Calculated properties

formula	system	theory	remark	result
wurtzite-type GaN substituted with magnesium on 12.5% of the cation sites and compensating nitrogen vacancies on 4.17% of the nitrogen sites	zero stress, single Ga42Mg6N46 SQS, lowest-energy unconstrained switching path found, 48 f.u. reversed	DFT (LDA)	not checked against measurements	switching barrier 95.5 meV per formula unit
Sn-doped polar orthorhombic HfO2 (Pca2₁) with Sn on 18.8% of cation sites	cell relaxed to zero stress, single Hf26Sn6O64 SQS, all units switched together through Pbcm, oxygen penetrating the cation planes	DFT (r2SCAN)	not checked against measurements	switching barrier 180.5 meV per formula unit; energy of the reversed state relative to the start, with the dopants left in place 1.3 meV per formula unit; spontaneous polarization (half the charge switched along c) 78.0 μC/cm²
polar o-Hf0.5Zr0.5O2 co-doped on the cation sublattice with Sc (6.25%) and Ta (6.25%)	all stresses relaxed to zero, one SQS model Hf14Zr14Sc2Ta2O64, homogeneous (not domain-wall) switching with polar and spacer layers swapped	r2SCAN+rVV10	not checked against measurements; another path to the same state is lower	switching barrier 87.5 meV per formula unit
Ti-doped polar orthorhombic ZrO2 (Pca2₁) with Ti on 6.25% of cation sites	(001) film, in-plane biaxial strain -1%, a single quasi-random Zr30Ti2O64 configuration, best (lowest) unconstrained path found for reversing P in 32 f.u.	DFT (PBEsol)	not checked against measurements; the path passes a structure below both polar states	switching barrier 28.8 meV per formula unit
wurtzite GaN containing 8.33 at.% yttrium relative to total cations	+1% biaxially strained (0001) film, disorder represented by a single Ga44Y4N48 SQS, concerted polarization flip through the flat-layered hexagonal structure	DFT (r2SCAN)	not checked against measurements	switching barrier 457.5 meV per formula unit; energy of the reversed state relative to the start, with the dopants left in place 0.3 meV per formula unit
polar o-ZrO2 co-doped on the cation sublattice with Y (6.25%) and Nb (6.25%)	(001) film, in-plane biaxial strain 0%, a single quasi-random Zr28Y2Nb2O64 configuration, best (lowest) unconstrained path found for reversing P in 32 f.u.	r2SCAN+rVV10	not checked against measurements	switching barrier 28.4 meV per formula unit
polar orthorhombic (Pca21) HfO2 with La on 6.25% of the cation sites and F on 3.12% of the anion sites	all stresses relaxed to zero, one SQS model Hf30La2O62F2, homogeneous (not domain-wall) switching with polar and spacer layers swapped	r2SCAN+rVV10	not checked against measurements	switching barrier 80.8 meV per formula unit; energy of the reversed state relative to the start, with the dopants left in place 32.5 meV per formula unit; spontaneous polarization (half the charge switched along c) 49.2 μC/cm²
polar o-ZrO2 co-doped on the cation sublattice with Gd (6.25%) and Ta (6.25%)	all stresses relaxed to zero, one SQS model Zr28Gd2Ta2O64, homogeneous (not domain-wall) switching with polar and spacer layers swapped	r2SCAN+rVV10	not checked against measurements	switching barrier 34.0 meV per formula unit; energy of the reversed state relative to the start, with the dopants left in place -2.4 meV per formula unit; spontaneous polarization (half the charge switched along c) 53.3 μC/cm²
charge-compensated La/Ti co-doped polar orthorhombic Hf0.5Zr0.5O2 (Pca2_1) with La on 12.5% and Ti on 6.25% of cation sites and vacancies on 3.12% of O sites	all stresses relaxed to zero, one SQS model Hf13Zr13La4Ti2O62, homogeneous (not domain-wall) switching with polar and spacer layers swapped	DFT (PBEsol)	not checked against measurements	switching barrier 38.9 meV per formula unit; energy of the reversed state relative to the start, with the dopants left in place 35.8 meV per formula unit; spontaneous polarization (half the charge switched along c) 40.0 μC/cm²
polar orthorhombic (Pca21) Hf0.5Zr0.5O2 with Al on 6.25% of the cation sites and compensating vacancies on 1.56% of the O sites	(001) film at +2% biaxial strain, one quasi-random Hf15Zr15Al2O63 cell, uniform polarization reversal through the tetragonal structure	DFT (LDA)	not checked against measurements; the tetragonal structure is distorted	switching barrier 39.3 meV per formula unit; energy of the reversed state relative to the start, with the dopants left in place 32.0 meV per formula unit; spontaneous polarization (half the charge switched along c) 40.7 μC/cm²
Mn-substituted polar orthorhombic HfO2 with Mn on 9.38% of cation sites and 4.69% of the O sites vacant to compensate it	zero stress, single Hf29Mn3O61 SQS, lowest-energy unconstrained switching path found, 32 f.u. reversed	DFT (PBEsol)	not checked against measurements; the polar phase is strongly distorted	switching barrier 52.0 meV per formula unit
wurtzite AlN in which Zn replaces 2.08% of the cations and O replaces 2.08% of the anions	zero stress, single Al47ZnN47O SQS, lowest-energy unconstrained switching path found, 48 f.u. reversed	HSE06 on r2SCAN+rVV10 geometries	not checked against measurements	switching barrier 88.5 meV per formula unit